{"formula": "amorphous InGaZnO4 with a low mass density of 4.75 g cm⁻³", "case": "O atom (bonded to 1 In and 2 Ga; 2.83 Å from the defect) at an O vacancy holding one H (charge +1; as H on metal; the missing O was bonded to 2 In, 1 Ga and 1 Zn; nearest metals Zn at 2.1 Å, Ga at 2.2 Å, In at 2.6 Å, In at 2.7 Å and Ga at 3.3 Å)", "xc": "LAK on r²SCAN geometries", "remark": "such values missed their lab check; a learned potential made the glass", "C_Q(¹⁷O) [MHz]": 3.39}